{"formula": "In2Al3Sb5", "sg": "I-4m2", "xc": "GGA-PBEsol", "cell volume per atom [Å^3/atom]": 31.2}
{"formula": "Au6AgIn3", "sg": "P21/m", "case": "(100) surface, 8.2 Å film", "xc": "GGA-PBEsol", "computed band gap [eV]": 0.00}
{"formula": "Zr4Zn2ON", "sg": "Amm2", "xc": "optB88-vdW", "D(E) averaged from about 0.4 eV below to about 0.4 eV above E_F [states/eV per atom]": 0.516}
{"formula": "CuBO2", "sg": "I-42d", "case": "(110) surface, 9.1 Å film", "xc": "HSE", "E_surf [J/m^2]": 0.40}
{"formula": "NbIr", "case": "slab model of the (001) surface, about 10 Å thick, with V for the outermost Nb", "xc": "r²SCAN", "vacuum work function [eV]": 4.38}
{"formula": "Ir2Ni", "sg": "I4/mmm", "case": "(001)-oriented surface, 10.8 Å film", "xc": "r²SCAN", "vacuum work function [eV]": 5.68}
{"formula": "SrMo2S6", "sg": "C2/m", "xc": "PET-OMAD-S (machine-learned potential)", "cell volume per atom [Å^3/atom]": 22.8}
{"formula": "SbBrCl3", "sg": "P1", "case": "neutral Cl-on-Br antisite (site 1 of 2), 30-atom cell", "xc": "RS-DDH", "remark": "doubtful", "computed largest E_g near the Fermi energy [eV]": 3.406}
{"formula": "TaMoN", "sg": "Cm", "case": "(010)-oriented surface, 4.4 Å film", "xc": "HSE", "D(E) averaged from about 0.2 eV below to about 0.2 eV above E_F [states/eV per atom]": 0.282}
{"formula": "HgZn3S3Se", "sg": "P3m1", "xc": "HSE", "formation energy per atom [eV/atom]": -0.75}
{"formula": "MgPb3S2Se2", "sg": "R-3m", "case": "(10-10)-oriented surface, 3.6 Å film", "xc": "GGA-PBEsol", "computed band gap [eV]": 0.18}
{"formula": "Hf2Ru", "sg": "P4/mmm", "xc": "GGA-PBEsol", "computed band gap [eV]": 0.00}
{"formula": "Y2IrRh", "sg": "Fm-3m", "case": "Pd_Ir, 1 in 8", "xc": "HSE", "substitution energy [eV]": -0.11}
{"formula": "InNbO4", "sg": "Pnc2", "xc": "HSE", "computed largest E_g near the Fermi energy [eV]": 4.992, "computed HOMO-LUMO gap [eV]": 4.992}
{"formula": "HfFe5", "sg": "F-43m", "case": "Cu substituting for Fe (16-fold site), 1 in 20", "xc": "HSE", "remark": "doubtful: it includes the strain energy of another functional's geometry", "substitution energy [eV]": 1.53}
{"formula": "ZnCdHgS3", "sg": "Cc", "xc": "rev-vdW-DF2", "remark": "doubtful: it includes the strain energy of another functional's geometry", "formation energy per atom [eV/atom]": -0.58}
{"formula": "Cd4ZnS4Se", "sg": "Imm2", "case": "(010) surface, 4.1 Å film", "xc": "PET-OMat-S (machine-learned potential)", "E_surf [J/m^2]": 0.26}
{"formula": "PdCu3", "sg": "I4/mmm", "case": "(100)-oriented surface, 9.2 Å film", "xc": "r²SCAN", "computed band gap [eV]": 0.00, "experiment": "bulk PdCu3 (Fm-3m): band gap = 0 eV (a metal, no gap)"}
{"formula": "Nb3Mo2Ru", "sg": "Cmmm", "case": "(010)-oriented surface, 20.2 Å film", "xc": "HSE", "computed band gap [eV]": 0.00}
{"formula": "Cs2TlVSe4", "sg": "I-42m", "case": "(001)-oriented surface, 11.5 Å film", "xc": "r²SCAN", "EA [eV]": 4.11}
{"formula": "Co3Al2Si", "sg": "P4/mmm", "case": "(110)-oriented surface, 7.9 Å film", "xc": "HSE", "remark": "doubtful: it includes the strain energy of another functional's geometry", "E_surf [J/m^2]": 1.94}
{"formula": "NbMo2S5Se", "sg": "Cm", "xc": "r²SCAN+D3(BJ)", "mean interlayer spacing ⟨d⟩ [angstrom]": 6.077}
{"formula": "CuZn2WO6", "sg": "P1", "case": "neutral V_O (site 5 of 6), 30-atom cell", "xc": "PBEsol+DMFT", "maximum long-time d-shell magnetic moment in the paramagnetic phase [Bohr magnetons]": 0.877, "highest instantaneous on-site magnetic moment of the d electrons [Bohr magnetons]": 0.959}
{"formula": "Ga2AlN3", "sg": "Pm", "case": "neutral V_N (site 4 of 6), 48-atom cell, from the pure elements", "xc": "r²SCAN", "E_f [eV]": 5.72}